Task: estimate the r2SCAN+rVV10 result for Sr4LaTe5 (I4/m).
Answer: density 5.20 g/cm³, energy above competing phases 32 meV/atom, cohesive energy 4.42 eV/atom and states at Fermi level 0.32 per eV per atom

Task: estimate the r2SCAN+rVV10 result for monoclinic CsAlS<sub>2</sub> (C2/c).
Answer: density 3.09 g/cm³, energy above competing phases -75 meV/atom and cohesive energy 4.23 eV/atom